DFT results

TaW₂Mo₂C₅ (P3m1), P3m1 ordering, 7% unlike pairs | r²SCAN | density of states within about 0.4 eV of the Fermi level 0.283 states/eV per atom
Nb₃AsP₂ (Cm), +4.5% biaxial strain in (001), no Poisson relaxation | LAK | density of states within about 0.4 eV of the Fermi level 0.256 states/eV per atom
AuCuSn2 (P-3m1), +3% biaxial strain in the (0001) plane | PBEsol+D3(BJ) | density of states within about 0.4 eV of the Fermi level 0.357 states/eV per atom
TiRuO₄ (Pmn2₁), under uniaxial strain of -2.25% in the [001] direction, other dimensions fixed | GGA-PBEsol (remark: doubtful) | density of states within about 0.4 eV of the Fermi level 0.412 states/eV per atom
Hf₆AlSiC₄ (P-6m2) | GGA-PBEsol | density of states within about 0.4 eV of the Fermi level 0.258 states/eV per atom
CrGa₂O₄ (Fd-3m) | r²SCAN (remark: not the ground state; doubtful) | density of states within about 0.4 eV of the Fermi level 0.484 states/eV per atom
ordered Hf₀.₂₅Zr₀.₂₅Ti₀.₅GeSi (C2), -1.2% axial strain in the [100] direction | GGA-PBE | density of states within about 0.4 eV of the Fermi level 0.331 states/eV per atom
TaCo₄Ni₃Si₄ (Pm) | r²SCAN | density of states within about 0.4 eV of the Fermi level 0.693 states/eV per atom
Ta₂NbN₃ (P3), -0.8% axial strain in the [11-20] direction | r²SCAN (remark: doubtful: the average over energy may be far from the value at the Fermi level itself, and can even change the other way) | density of states within about 0.4 eV of the Fermi level 0.109 states/eV per atom
Al₂Ir (I4/mcm), with the lattice vectors of Al₂Cu | WC | density of states within about 0.4 eV of the Fermi level 0.660 states/eV per atom | largest spin moment on one atom 0.001 μB
HfMo₂N₃ (C2/m), -1.6% axial strain in the [010] direction | GGA-PBE | density of states within about 0.4 eV of the Fermi level 0.371 states/eV per atom | energy relative to the unstrained cell 3.517 meV/atom | uniaxial stress, positive in tension -6.175 GPa
ordered Si₁.₅Ge₀.₅C (P3m1) | SCAN | density of states within about 0.4 eV of the Fermi level 0.230 states/eV per atom
Be₃MnAu₃Hg (R3) | r²SCAN | density of states within about 0.4 eV of the Fermi level 0.249 states/eV per atom | largest spin moment on one atom 3.966 μB
spinel MgTi₂O₄, (001) biaxial strain, ε = -1.6% | GGA-PBEsol | density of states within about 0.4 eV of the Fermi level 0.558 states/eV per atom | energy relative to the unstrained cell 3.754 meV/atom | mean in-plane stress, positive in tension -3.363 GPa
Sr₃TiMoO₇ (I4mm) | GGA-PBE | density of states within about 0.4 eV of the Fermi level 0.233 states/eV per atom
Bi2Te (Cmce), at 6 GPa | r²SCAN+rVV10 (remark: doubtful: the average over energy may be far from the value at the Fermi level itself, and can even change the other way) | density of states within about 0.4 eV of the Fermi level 0.429 states/eV per atom